Formula & Space group & Case & Functional & Remark & Energy of substitution [eV] \\
\hline
FeAg$_{2}$SiS$_{4}$ & #7 & bismuth replacing silicon, on 1 of 4 sublattice sites & r²SCAN+rVV10 & doubtful: it includes the strain energy of another functional's geometry & 2.24 \\
MgLaNi2As2 & C2/m & Cd substituting for Mg, 1 in 4 & PET-OMat-S (machine-learned potential) & - & 1.34 \\
V & Im-3m & Mo substituting for V, 1 in 32 & r2SCAN & - & -0.35 \\
Ga2SnBi2 & I4/mmm & Ag substituting for Bi, 1 in 10 & LDA & - & 0.16 \\
Cd2Zn3S2Te3 & Cm & Ga substituting for Cd (next to 4 Te), 1 in 6 & HSE06 & - & 0.98 \\
Ni$_{4}$Fe & #166 & gold replacing nickel (next to 3 Fe and 9 Ni), on 1 of 28 sublattice sites & r²SCAN+rVV10 & doubtful: it includes the strain energy of another functional's geometry & 0.66 \\
Cs1 O8 P2 Ta1 & C2/m, No. 12 & fluorine substitutional on oxygen (site 2 of 3), 1 of 24 replaced & SevenNet-l3i5 (machine-learned potential) & - & 0.22 \\
beta-aluminum titanate & - & copper replacing aluminum, on 1 of 12 sublattice sites & r2SCAN & - & 7.64 \\
NiPt$_{3}$Y$_{2}$Ge$_{4}$ & #21 & aluminum replacing germanium (site 2 of 3), on 1 of 12 sublattice sites & HSE06 & - & -1.12 \\
WNb$_{3}$Si$_{2}$C$_{6}$ & #156 & hafnium replacing niobium (site 1 of 3), on 1 of 9 sublattice sites & MACE-MPA-0 (machine-learned potential) & - & -0.43 \\
cubic perovskite rubidium magnesium chloride & - & lead replacing magnesium, on 1 of 7 sublattice sites & SG4 & doubtful: it includes the strain energy of another functional's geometry & 2.56 \\
MoPt4Ni3 & C2/m & Cu substituting for Ni (next to 4 Mo and 8 Pt), 1 in 12 & SevenNet-l3i5 (machine-learned potential) & - & 0.66 \\
indium vanadate-I & - & germanium replacing oxygen (site 4 of 5), on 1 of 16 sublattice sites & HSE06 & - & 3.53 \\
CrB-type ScSi & Cmcm & Hf substituting for Sc, 1 in 14 & HSE06 & doubtful: it includes the strain energy of another functional's geometry & 0.10 \\
boron carbide (B$_{4}$C) & #8 & arsenic replacing carbon (site 1 of 3), on 1 of 12 sublattice sites & GAM & doubtful: it includes the strain energy of another functional's geometry & 4.04 \\
Y$_{2}$Ge & #157 & aluminum replacing germanium (site 2 of 2), on 1 of 9 sublattice sites & MACE-MPA-0 (machine-learned potential) & - & 1.20 \\
MoWNbSe$_{6}$ & #8 & nitrogen replacing selenium (site 3 of 6), on 1 of 18 sublattice sites & PET-OMat-S (machine-learned potential) & doubtful: it includes the strain energy of another functional's geometry & 1.25 \\
MgPd2Cu & C2/m & Co substituting for Cu, 1 in 8 & SevenNet-0 (machine-learned potential) & - & 0.83 \\
PdHfSi & #62 & scandium replacing hafnium, on 1 of 8 sublattice sites & PBEsol & - & -0.02 \\
HgSn$_{2}$Se$_{3}$ & #15 & tellurium replacing selenium (4-fold site), on 1 of 12 sublattice sites & WC & doubtful: it includes the strain energy of another functional's geometry & 0.34 \\
CaLaGaSi & Amm2 & Sn substituting for Si, 1 in 7 & HSE06 & - & -0.11 \\
beta-diniobium carbide & - & boron replacing carbon (site 2 of 2), on 1 of 9 sublattice sites & rVV10 & doubtful: it includes the strain energy of another functional's geometry & 0.83 \\
AlGa$_{4}$PSb$_{4}$ & #160 & silicon replacing gallium (site 3 of 4), on 1 of 12 sublattice sites & r²SCAN+SOC & doubtful: it includes the strain energy of another functional's geometry & 1.49 \\
magnesium aluminate (MgAl$_{2}$O$_{4}$) & #141 & platinum replacing aluminum, on 1 of 8 sublattice sites & N12 & - & 8.12 \\